First-principles data

[LDA] rock salt ZnO with uncompensated vacancies on 2.08% of the O sites, no external stress, supercell composition Zn48O47 (remark: the same calculation in r2SCAN+rVV10 missed its lab check): relative energy with respect to the wurtzite phase = 226.0 meV per formula unit